Calculated properties

| crystal | case | theory | remark | energy change of the overall reaction per etched atom [eV] |
|---|---|---|---|---|
| Cl-terminated (-111) surface of monoclinic HfO2 with 9.2 Cl atoms per nm² | reaction Hf* + 4 Cl* + 2 Htfac(g) → Hf vacancy + HfCl2(tfac)2(g) + 2 HCl(g) (tfac = trifluoroacetylacetonate) at a top Hf atom (originally bonded to 4 O and 3 Cl), surface unit cell of 1.31 nm² | HSE06-D3(BJ)//r²SCAN+rVV10 | r2SCAN+rVV10 missed its lab check on which materials etch; includes the strain of a crowded layer; may include a rearrangement of the surface | 1.15 |